Cu/Au(111) (single adatom, 1.5% biaxial tensile strain) / transition-state theory on RPBE with r2SCAN+rVV10's prefactor (remark: not checked against measurements) / Γ<sub>hop</sub> per path in the easiest direction at 25 °C 7e+10 s⁻¹
Si diffusion along the coincidence interface of W(001) with TiN(001), 8:9 heterointerface supercell, azimuthal angle 45°, misfit strain of -0.2% and -0.2% accommodated in TiN / PBEsol (remark: the same calculation in r2SCAN missed its lab check; an idealized interface) / solute segregation energy from the preferred site in bulk tungsten (negative for binding) -1.75 eV
CH3Cl adsorbed on Al/Cu-terminated θ-CuAl2(101) / RPBE//rev-vdW-DF2 (remark: the same calculation in rev-vdW-DF2 missed its lab check) / adsorption energy E<sub>ads</sub> (negative = bound) 0.09 eV / formation energy w.r.t. CH<sub>4</sub>(g) + HCl(g) + H<sub>2</sub>(g) 1.03 eV
pristine Co(0001), C atom (in C5MoO5; bonded to O and Mo, and to 2 Co of the surface) of the adsorbed product of the step Mo(CO)6 → Mo(CO)5* + CO*, surface concentration Γ = 1.19 nm⁻² / PBEsol ΔSCF on r2SCAN+rVV10 geometries (remark: its lab check passed, but had no case like this; the product may have lower forms) / C 1s BE (vs. E<sub>F</sub>, one-point calibration to experiment) 285.63 eV
AlN, layered hexagonal, buckling suppressed by constraint, cation-site dopants Mg (8.33%) and Hf (8.33%), in-plane cell vectors of the wurtzite phase's (0001) plane scaled by +1% biaxial strain, one special quasi-random Al<sub>40</sub>Mg<sub>4</sub>Hf<sub>4</sub>N<sub>48</sub> cell / r2SCAN+rVV10 (remark: not checked against measurements) / film energy relative to the wurtzite-type film 254.6 meV per formula unit
reaction IrCp(CO)2* + O* → IrCp(CO)* + CO2* on Ir(111) precovered with 5.0 O per nm², cell cross-section 1.61 nm^2 / RPBE//rev-vdW-DF2 (remark: an adsorbate's ring lies on the surface, and has nearly left its metal) / energy barrier measured from the isolated adsorbed reactants 1.59 eV
cubic trinickel silicide (Ni<sub>3</sub>Si) (Pm-3m, No. 221), L1_2 structure, uniaxial tension along [110], all other stress components relaxed / r2SCAN / volumetric strain at a tensile strain of 1% 0.4 % / volumetric strain at a tensile strain of 2.5% 1.1 %
amorphous indium gallium zinc oxide with an atomic ratio of In:Ga:Zn = 2:1:3, Ga atom (bonded to 5 O; to 4 O without the defect; 3.83 Å from the defect) at interstitial H (charge -1; as H on metal; nearest metals Zn at 1.6 Å, Zn at 1.7 Å, Zn at 2.8 Å, Zn at 2.8 Å and Ga at 3.0 Å) / r2SCAN (remark: such values missed their lab check; a learned potential made the glass; usually not the lowest form at this charge) / gallium-71 quadrupolar coupling C_Q 14.4 MHz / electric field gradient asymmetry parameter 0.88